Calculated properties

* a single Cu adatom on one layer of pseudomorphic Ag on Mo(110): r²SCAN+rVV10 (remark: not checked against measurements; the clean slab's structure differs between functionals; the added element's arrangement is assumed) hopping diffusion barrier in the easiest direction 0.284 eV, barrier for exchange with a surface atom 0.855 eV
* lone Cu adatom on the Au-alloyed Ru(0001) surface, with Au in 25% of top-layer sites: RPBE (remark: not checked against measurements; the added element's arrangement is assumed) hopping diffusion barrier in the easiest direction 0.331 eV